Computed values

[DFT-r2SCAN] Ti4CoRh in No. 123: average Bader volume of Ti = 12.2 Å³, average Bader volume of Co = 18.0 Å³, average Bader volume of Rh = 20.9 Å³
[DFT-r2SCAN] Sc3Ni8Ge in No. 160: average Bader volume of Sc = 10.4 Å³, average Bader volume of Ni = 13.6 Å³, average Bader volume of Ge = 17.2 Å³
[r2SCAN+U] Li2NiP4O12 in No. 9: average Bader volume of Li = 3.4 Å³, average Bader volume of Ni = 8.8 Å³, average Bader volume of P = 2.9 Å³, average Bader volume of O = 15.9 Å³
[DFT-r2SCAN] NbNiAl in I4mm: average Bader volume of Nb = 16.2 Å³, average Bader volume of Ni = 16.7 Å³, average Bader volume of Al = 9.2 Å³
[DFT-r2SCAN] Sc3Cu4Ge2Si2 in Immm: average Bader volume of Sc = 11.1 Å³, average Bader volume of Cu = 14.2 Å³, average Bader volume of Ge = 18.6 Å³, average Bader volume of Si = 21.0 Å³
[DFT-r2SCAN] La2Rh3CuAl4 in No. 115: average Bader volume of La = 21.5 Å³, average Bader volume of Rh = 29.6 Å³, average Bader volume of Cu = 19.4 Å³, average Bader volume of Al = 9.3 Å³
[DFT-r2SCAN] LiAm(CN2)2 in No. 11: average Bader volume of Li = 3.1 Å³, average Bader volume of Am = 17.9 Å³, average Bader volume of C = 6.3 Å³, average Bader volume of N = 15.8 Å³
[DFT-r2SCAN] CeAuCd in No. 189: average Bader volume of Ce = 22.3 Å³, average Bader volume of Au = 28.3 Å³, average Bader volume of Cd = 23.1 Å³
[r2SCAN+U] Ca5MnO6 in No. 12: average Bader volume of Ca = 11.4 Å³, average Bader volume of Mn = 11.1 Å³, average Bader volume of O = 15.2 Å³
[DFT-r2SCAN] CaCoGe2 in No. 63: average Bader volume of Ca = 13.5 Å³, average Bader volume of Co = 14.6 Å³, average Bader volume of Ge = 21.0 Å³
[DFT-r2SCAN] Li2Ge2O5 in No. 37: average Bader volume of Li = 3.0 Å³, average Bader volume of Ge = 8.0 Å³, average Bader volume of O = 18.1 Å³
[r2SCAN+U] Rb2Cu2Si8O19 in No. 11: average Bader volume of Rb = 27.6 Å³, average Bader volume of Cu = 14.5 Å³, average Bader volume of Si = 2.8 Å³, average Bader volume of O = 18.2 Å³
[DFT-r2SCAN] Mo5Cr11 in Pm: average Bader volume of Mo = 16.5 Å³, average Bader volume of Cr = 12.6 Å³
[DFT-r2SCAN] Ba4AcIr3O12 in No. 12: average Bader volume of Ba = 23.9 Å³, average Bader volume of Ac = 20.9 Å³, average Bader volume of Ir = 11.5 Å³, average Bader volume of O = 13.6 Å³
[DFT-r2SCAN] Pt5Zn4Ga in No. 123: average Bader volume of Pt = 18.3 Å³, average Bader volume of Zn = 10.3 Å³, average Bader volume of Ga = 10.2 Å³
[r2SCAN+rVV10] Cs2Cu2PaS4 in No. 12: average Bader volume of Cs = 33.7 Å³, average Bader volume of Cu = 13.0 Å³, average Bader volume of Pa = 19.7 Å³, average Bader volume of S = 26.7 Å³
[DFT-r2SCAN] ZrFe4Ge2 in No. 58: average Bader volume of Zr = 14.7 Å³, average Bader volume of Fe = 12.4 Å³, average Bader volume of Ge = 17.8 Å³
[r2SCAN+U+rVV10] CdFe2I2Br6 in P-3: average Bader volume of Cd = 17.2 Å³, average Bader volume of Fe = 13.2 Å³, average Bader volume of I = 48.8 Å³, average Bader volume of Br = 36.7 Å³
[DFT-r2SCAN] Y2RhIrGa4 in No. 38: average Bader volume of Y = 15.1 Å³, average Bader volume of Rh = 21.8 Å³, average Bader volume of Ir = 24.6 Å³, average Bader volume of Ga = 17.2 Å³
[DFT-r2SCAN] SrAu4Cd2 in I4/mmm: average Bader volume of Sr = 17.8 Å³, average Bader volume of Au = 23.8 Å³, average Bader volume of Cd = 17.3 Å³
[r2SCAN+rVV10] Ca8Sb5As in No. 82: average Bader volume of Ca = 15.2 Å³, average Bader volume of Sb = 48.7 Å³, average Bader volume of As = 42.5 Å³
[r2SCAN+U] MnInF6 in No. 2: average Bader volume of Mn = 7.5 Å³, average Bader volume of In = 11.2 Å³, average Bader volume of F = 14.8 Å³
[DFT-r2SCAN] Y2Pt9Sn in P4/mmm: average Bader volume of Y = 12.1 Å³, average Bader volume of Pt = 18.3 Å³, average Bader volume of Sn = 13.6 Å³
[r2SCAN+rVV10] La3CBi in No. 62: average Bader volume of La = 26.0 Å³, average Bader volume of C = 19.9 Å³, average Bader volume of Bi = 43.1 Å³